Calculated properties

formula, symmetry, case, experiment, theory, remark, result
ZrC, "P6_3/mmc, No. 194", -, -, MACE-MPA-0 (machine-learned potential), -, elastic tensor component C44 129.5 GPa
Sc2TaNbO8, Immm, "(001) surface, 10.3 Å film", -, RPBE, -, conduction band minimum below the vacuum level 4.74 eV
HfS2, -, sheet, -, GGA-PBEsol, -, conduction band minimum below the vacuum level 5.22 eV
Al3As2Sb, "I-4m2, No. 119", -, -, r²SCAN, -, calculated width of the largest electronic gap close to EF 1.488 eV; calculated electronic gap between occupied and empty levels 1.488 eV
Ga2AlInO6, "R3, No. 146", -, -, MACE-MPA-0+D3(BJ) (machine-learned potential), -, bulk elastic modulus 197 GPa
Al4ZnPd, "I222, No. 23", "point defect V(Pd)^0, -1.2% biaxial (100) strain, 24-atom supercell, elemental reference states", -, GGA-PBE, -, ΔEf 2.11 eV
CoFeSi2, "P2_1, No. 4", -, -, GGA-PBEsol, -, maximum site-projected spin moment 0.661 μ_B
zincblende ZnSe(110) surface, -, 8.0 Å thick, "surface energy = 0.6 J/m² ((110) face, fracture energy, fracture experiments)", Stillinger-Weber (force field), -, specific surface energy 0.95 J/m²
TiTa2C3, "I4/mmm, No. 139", "point defect Mn(Ti), 1-in-5 replacement", -, SevenNet-l3i5 (machine-learned potential), -, substitution energy 3.14 eV
epsilon-Cu3Sn, Pmmn, "(100) surface, 8.5 Å film", -, GGA-PBE, -, work function 4.39 eV
GeSi5(010) surface, "Imm2, No. 44", "film thickness: 11.6 Å, termination: H", -, r²SCAN, -, ionization energy 4.71 eV
α-WSi2(101) surface, -, 8.9 Å thick, -, GGA-PBE, doubtful: it includes the strain energy of another functional's geometry, specific surface energy 2.19 J/m²
Y2AlGaO6, R3, -, -, WC, doubtful: it includes the strain energy of another functional's geometry, ΔEf -3.15 eV atom⁻¹
AlIn5N6, "P3m1, No. 156", "point defect C(N) (site 1 of 6), 1-in-18 replacement", -, RPBE, doubtful, M_tot per cell 0.141 μ_B; maximum site-projected spin moment 0.031 μ_B
Ta2LiS4, "P-3m1, No. 164", "two-dimensional structure, 1L nanosheet", -, optB88-vdW, doubtful: it includes the strain energy of another functional's geometry, ΔEf -1.37 eV atom⁻¹
ZnCd2STe2(010) surface, "Cm, No. 8", 8.8 Å thick, -, Stillinger-Weber (force field), -, specific surface energy 0.71 J/m²